{"formula": "Nb3Au2", "sg": "I4/mmm", "case": "(001) surface, 22.7 Å film", "xc": "GGA-PBEsol", "D(E) averaged from about 0.2 eV below to about 0.2 eV above E_F [states/eV per atom]": 0.777}
{"formula": "KHg2", "case": "(110) film, about 9 Å thick, with Zn for the outermost Hg", "xc": "GGA-PBEsol", "remark": "doubtful", "D(E) averaged from about 0.2 eV below to about 0.2 eV above E_F [states/eV per atom]": 0.390}
{"formula": "Nb2WMo", "sg": "No. 65", "case": "(010) surface, t_film = 9.1 Å", "xc": "r²SCAN", "D(E) averaged from about 0.2 eV below to about 0.2 eV above E_F [states/eV per atom]": 0.827}
{"formula": "rock salt manganese(II) oxide", "case": "(001) surface, t_film = 17.4 Å", "xc": "vdW-DF-C09", "remark": "not the ground state", "D(E) averaged from about 0.2 eV below to about 0.2 eV above E_F [states/eV per atom]": 0.489, "spin polarization near the Fermi level [%]": 21.54, "highest spin moment of any atom [μ_B]": 4.413}
{"formula": "C49 titanium disilicide", "case": "(001) surface, t_film = 8.9 Å", "xc": "GGA-PBEsol", "D(E) averaged from about 0.2 eV below to about 0.2 eV above E_F [states/eV per atom]": 0.346}
{"formula": "Co2Cu", "sg": "No. 164", "xc": "GGA-PBEsol", "D(E) averaged from about 0.2 eV below to about 0.2 eV above E_F [states/eV per atom]": 0.733, "average electron speed at the Fermi level [10⁵ m/s]": 3.778, "spin polarization near the Fermi level [%]": -53.69, "highest spin moment of any atom [μ_B]": 1.621, "modulus of rigidity (Hill average) [GPa]": 92.82, "Young's modulus (Voigt–Reuss–Hill average) [GPa]": 241.1}
{"formula": "TaW2Mo", "sg": "No. 35", "case": "(010) surface, t_film = 11.3 Å", "xc": "LDA", "D(E) averaged from about 0.2 eV below to about 0.2 eV above E_F [states/eV per atom]": 0.685}
{"formula": "Pt2GeSi", "case": "(100) slab, ≈7-Å-thick layer, indices in the ordered crystal's lattice basis", "xc": "GGA-PBEsol", "D(E) averaged from about 0.2 eV below to about 0.2 eV above E_F [states/eV per atom]": 0.410}
{"formula": "NiAl", "case": "(110) film, about 12 Å thick, with Pt for the outermost Al", "xc": "GGA-PBE", "D(E) averaged from about 0.2 eV below to about 0.2 eV above E_F [states/eV per atom]": 0.609}
{"formula": "Ru2PSb", "sg": "No. 31", "case": "(100) surface, t_film = 6.3 Å", "xc": "r²SCAN", "D(E) averaged from about 0.2 eV below to about 0.2 eV above E_F [states/eV per atom]": 0.490}
{"formula": "Ti5NbN6", "sg": "No. 12", "case": "(100) surface, t_film = 9.0 Å", "xc": "r²SCAN", "D(E) averaged from about 0.2 eV below to about 0.2 eV above E_F [states/eV per atom]": 0.428}
{"formula": "AlWCN", "sg": "No. 156", "case": "(11-20) surface, t_film = 4.7 Å", "xc": "GGA-PBE", "D(E) averaged from about 0.2 eV below to about 0.2 eV above E_F [states/eV per atom]": 0.433}
{"formula": "L12 TiCo3", "case": "(111) surface, t_film = 10.2 Å", "xc": "GGA-PBEsol", "D(E) averaged from about 0.2 eV below to about 0.2 eV above E_F [states/eV per atom]": 1.181, "spin polarization near the Fermi level [%]": -53.65, "highest spin moment of any atom [μ_B]": 1.298}
{"formula": "TiIrSi2", "sg": "No. 31", "case": "(100) surface, t_film = 7.8 Å", "xc": "GGA-PBEsol", "D(E) averaged from about 0.2 eV below to about 0.2 eV above E_F [states/eV per atom]": 0.570}
{"formula": "RuIr", "sg": "No. 164", "case": "(10-10) surface, t_film = 9.4 Å", "xc": "r²SCAN", "D(E) averaged from about 0.2 eV below to about 0.2 eV above E_F [states/eV per atom]": 1.240}
{"formula": "iron monoantimonide (FeSb)", "sg": "No. 194", "xc": "GGA-PBE", "D(E) averaged from about 0.2 eV below to about 0.2 eV above E_F [states/eV per atom]": 0.965, "average electron speed at the Fermi level [10⁵ m/s]": 2.945, "spin polarization near the Fermi level [%]": -44.31, "highest spin moment of any atom [μ_B]": 1.376}
{"formula": "MgAl2", "case": "(11-20) film, about 7 Å thick ({110} on the underlying cubic axes)", "xc": "PW91", "remark": "doubtful", "D(E) averaged from about 0.2 eV below to about 0.2 eV above E_F [states/eV per atom]": 0.517}
{"formula": "nickel monosilicide (NiSi)", "case": "(100) slab, with a thickness of about 8 Å", "xc": "GGA-PBEsol", "D(E) averaged from about 0.2 eV below to about 0.2 eV above E_F [states/eV per atom]": 0.561}
{"formula": "WMoN", "sg": "I41md", "xc": "PBEsol+SOC", "D(E) averaged from about 0.2 eV below to about 0.2 eV above E_F [states/eV per atom]": 0.630}
{"formula": "HfVS4", "sg": "No. 10", "case": "freestanding sheet, thickness 1 layer", "xc": "PBE+D3(BJ)", "D(E) averaged from about 0.2 eV below to about 0.2 eV above E_F [states/eV per atom]": 0.448, "spin polarization near the Fermi level [%]": 91.08, "highest spin moment of any atom [μ_B]": 1.026}
{"formula": "InAlPSb", "sg": "R3m", "xc": "GGA-PBEsol", "D(E) averaged from about 0.2 eV below to about 0.2 eV above E_F [states/eV per atom]": 0.076}
{"formula": "CoPtSi2", "case": "(010) slab, thickness t ≈ 12 Å (ordered-cell indices), Ir substitution at the outermost Pt sites", "xc": "vdW-DF-cx", "D(E) averaged from about 0.2 eV below to about 0.2 eV above E_F [states/eV per atom]": 0.351}
{"formula": "ZrTiSi2", "sg": "No. 31", "case": "(100) surface, t_film = 3.7 Å", "xc": "rev-vdW-DF2", "D(E) averaged from about 0.2 eV below to about 0.2 eV above E_F [states/eV per atom]": 0.736}
{"formula": "TaW2", "case": "(10-10) film, about 8 Å thick ({211} on the underlying cubic axes), with Re for the outermost W", "xc": "GGA-PBEsol", "D(E) averaged from about 0.2 eV below to about 0.2 eV above E_F [states/eV per atom]": 0.872}
{"formula": "Ni2H", "sg": "No. 166", "case": "(11-20) surface, t_film = 5.1 Å", "xc": "GGA-PBE", "D(E) averaged from about 0.2 eV below to about 0.2 eV above E_F [states/eV per atom]": 1.488, "spin polarization near the Fermi level [%]": -68.86, "highest spin moment of any atom [μ_B]": 0.436}
{"formula": "NaYAgIn", "sg": "No. 99", "xc": "LDA", "D(E) averaged from about 0.2 eV below to about 0.2 eV above E_F [states/eV per atom]": 0.650}
{"formula": "Ti2Cu", "sg": "I4/mmm", "case": "(100) surface, 7.2 Å film", "xc": "vdW-DF-C09", "D(E) averaged from about 0.2 eV below to about 0.2 eV above E_F [states/eV per atom]": 1.193}
{"formula": "Ti2WSi6", "sg": "No. 12", "xc": "GGA-PBE", "D(E) averaged from about 0.2 eV below to about 0.2 eV above E_F [states/eV per atom]": 0.387}
{"formula": "Ni2InSb", "sg": "No. 31", "xc": "AM05", "D(E) averaged from about 0.2 eV below to about 0.2 eV above E_F [states/eV per atom]": 0.382}
{"formula": "Nb2AlC MAX phase", "sg": "P63/mmc", "case": "(11-20) surface, 7.7 Å film", "xc": "GGA-PBEsol", "D(E) averaged from about 0.2 eV below to about 0.2 eV above E_F [states/eV per atom]": 0.636}
{"formula": "GeSiCSn", "sg": "No. 160", "xc": "GGA-PBEsol", "D(E) averaged from about 0.2 eV below to about 0.2 eV above E_F [states/eV per atom]": 0.050}
{"formula": "MnNiP", "sg": "Pnma", "case": "(010) surface, 6.9 Å film", "xc": "GGA-PBE", "D(E) averaged from about 0.2 eV below to about 0.2 eV above E_F [states/eV per atom]": 0.750, "spin polarization near the Fermi level [%]": -29.65, "highest spin moment of any atom [μ_B]": 2.604}